Pd(111) (clean surface), surface Pd atom (bonded to 9 Pd, and to Al of the adsorbate; level with the adsorbate-free surface's top heavy atom; one of 3 alike) beside reacted AlEt3 (split into C2H5Al (on Pd) and 2 × C2H5 (on Pd)), coverage 0.95 per nm² by r2SCAN on r2SCAN+rVV10 geometries (remark: other products may be lower) => net Bader charge of the palladium atom in the ground state -0.40 e, net Bader charge of the core-ionized palladium atom, core-hole charge included -0.13 e, range of initial-state Pd 3d5/2 core-level shifts among like atoms (max − min) 0.07 eV